* Zn2CuSeO6 (No. 15): r2SCAN+U magnetization M 0.00 Bohr magnetons per atom
* C14H12CoN4O5 (No. 12): r2SCAN+rVV10 magnetization M 0.08 Bohr magnetons per atom
* LaFe2Br8 (Cm): r2SCAN+U+rVV10 magnetization M 0.00 Bohr magnetons per atom
* TcHgCs2Cl6 (No. 166): r2SCAN+rVV10 magnetization M 0.00 Bohr magnetons per atom
* Fe3Al (R-3m): r²SCAN magnetization M 1.91 Bohr magnetons per atom [measured: Fe3Al (Fm-3m): saturation moment per atom = 1.3 μB]
* NiMg14CaO16 (No. 123): r2SCAN+U magnetization M 0.00 Bohr magnetons per atom
* GaTi2 (No. 194): r²SCAN magnetization M 0.25 Bohr magnetons per atom
* Ba8Ag2Ga (Cm): r²SCAN magnetization M 0.03 Bohr magnetons per atom
* La5Au3 (C2/m): r²SCAN magnetization M 0.07 Bohr magnetons per atom
* Pt4FeY2Ge3 (No. 115): r²SCAN magnetization M 0.00 Bohr magnetons per atom
* UCsTe6 (No. 62): r2SCAN+rVV10 magnetization M 0.25 Bohr magnetons per atom
* BaNa2Rb2F7 (No. 12): r²SCAN magnetization M 0.08 Bohr magnetons per atom
* Pd2CeBaAs2 (No. 164): r²SCAN magnetization M 0.00 Bohr magnetons per atom
* Zn2AgSrF8 (No. 82): r²SCAN magnetization M 0.08 Bohr magnetons per atom
* Hf2Cr3Al (R-3m): r²SCAN magnetization M 0.00 Bohr magnetons per atom
* NiAuSe4 (P2/m): r²SCAN magnetization M 0.17 Bohr magnetons per atom